Simulation summary

- Si3Ge (space group P-4m2), neutral Cu interstitial, 32-atom cell, Si-rich: PBE formation energy 1.6 eV
- PtNiSi2 (space group Pmn21), neutral Ni vacancy, 32-atom cell, from the pure elements: PBE formation energy 1.8 eV
- Pt$_8$Ge$_3$Si$_5$ (space group Pm, No. 6), neutral vacant Ge site (Va$_\text{Ge}$) (next to 2 Ge and 6 Pt), 32 atoms per supercell, pure elements as reference: MS2 (remark: doubtful: it includes the strain energy of another functional's geometry) formation energy 1.0 eV
- In2YAlN4 (space group P3m1), neutral In vacancy (site 2 of 2), under +1.5% of biaxial strain in the (0001) plane (on the ordered crystal's own axes), 32-atom cell, from the pure elements: LDA (remark: doubtful: it includes the strain energy of another functional's geometry) formation energy 6.4 eV
- AlPO$_4$ (space group I$\bar{4}$, No. 82), neutral vacant Al site (Va$_\text{Al}$), referenced to the elemental phases, 30 atoms per supercell, biaxial ε$_∥$ = -1% in (001): PBEsol formation energy 13.6 eV
- Ge$_2$As$_2$Te$_5$ (space group P$\bar{3}$m1, No. 164), neutral vacant As site (Va$_\text{As}$), 36 atoms per supercell, pure elements as reference: LDA (remark: doubtful) formation energy 0.4 eV
- HfZr2TiO8 (space group Cmm2), neutral O vacancy (site 2 of 4), 24-atom cell, from the pure elements: r2SCAN formation energy 6.9 eV
- MgZn$_3$O$_4$ (space group Pm, No. 6), neutral Li in an interstitial position (Li$_\text{i}$), 32 atoms per supercell, pure elements as reference: SCAN (remark: doubtful: it includes the strain energy of another functional's geometry) formation energy 0.2 eV
- Si$_2$GeSn (space group P$\bar{4}$m2, No. 115), neutral Si antisite on the Sn site (Si$_\text{Sn}$), 32 atoms per supercell, pure elements as reference: AM05 (remark: doubtful: it includes the strain energy of another functional's geometry) formation energy -0.3 eV
- chalcopyrite CuGaSe$_2$, neutral vacant Se site (Va$_\text{Se}$), 32 atoms per supercell, pure elements as reference: PET-MAD-S 1.6+D3(BJ) (machine-learned potential) formation energy 2.9 eV
- TaRe (space group Cmmm, No. 65), neutral vacant Ta site (Va$_\text{Ta}$), supercell of 32 atoms, under rhenium-rich conditions: PBE (remark: doubtful: it includes the strain energy of another functional's geometry) formation energy 2.5 eV
- CuGaS$_2$ (space group Pmn2$_1$, No. 31), neutral vacant S site (Va$_\text{S}$) (next to 1 Cu and 3 Ga), 32 atoms per supercell, pure elements as reference: r2SCAN formation energy 2.5 eV
- Li3PS2Se2 (space group P-421m), neutral S vacancy, 32-atom cell, from the pure elements: LDA (remark: doubtful: it includes the strain energy of another functional's geometry) formation energy 1.6 eV
- SnGe$_2$SeTe$_2$ (space group P3m1, No. 156), neutral Sn antisite on the Ge site (Sn$_\text{Ge}$) (6-fold site), 24 atoms per supercell, pure elements as reference: PBE (remark: doubtful) formation energy -0.3 eV
- W2GeSi3 (space group Cmmm), neutral Si vacancy (next to 2 Ge, 3 Si and 5 W), 24-atom cell, from the pure elements: PBE (remark: doubtful: it includes the strain energy of another functional's geometry) formation energy 1.9 eV
- boron subarsenide (B$_6$As), neutral O in an interstitial position (O$_\text{i}$), supercell of 56 atoms, under arsenic-rich conditions: MACE-MPA-0+D3(BJ) (machine-learned potential) (remark: doubtful) formation energy -2.0 eV
- MgZnO$_2$ (space group P3m1, No. 156), neutral H in an interstitial position (H$_\text{i}$), 36 atoms per supercell, pure elements as reference: MACE-MPA-0 (machine-learned potential) formation energy 1.0 eV
- TaNbP$_2$ (space group Imm2, No. 44), neutral vacant P site (Va$_\text{P}$) (next to 4 Nb and 2 Ta), 36 atoms per supercell, pure elements as reference: PET-OMat-S (machine-learned potential) formation energy 4.1 eV
- Mg14AlBi (space group P-6m2), neutral Mg vacancy (next to 2 Al and 10 Mg), 32-atom cell, from the pure elements: PBE+D3(BJ) (remark: doubtful: it includes the strain energy of another functional's geometry) formation energy 1.0 eV
- cubic TiH$_2$, neutral vacant H site (Va$_\text{H}$), supercell of 48 atoms, under hydrogen-rich conditions: PBEsol formation energy 0.9 eV
- Ga5AlP3As3 (space group P1), neutral P vacancy (site 2 of 3), 36-atom cell, from the pure elements: PBEsol formation energy 3.3 eV
- In$_2$AlP$_2$As (space group P3m1, No. 156), neutral vacant In site (Va$_\text{In}$) (next to 1 As and 3 P), 24 atoms per supercell, pure elements as reference: r2SCAN (remark: doubtful) formation energy 4.3 eV
- AlN, neutral N self-interstitial (N$_\text{i}$), supercell of 48 atoms, under aluminum-rich conditions: MACE-MPA-0 (machine-learned potential) formation energy 6.7 eV
- Al$_2$Cd (space group I4/mmm, No. 139), neutral vacant Cd site (Va$_\text{Cd}$), supercell of 27 atoms, under cadmium-rich conditions: PBEsol (remark: doubtful: it includes the strain energy of another functional's geometry) formation energy 0.7 eV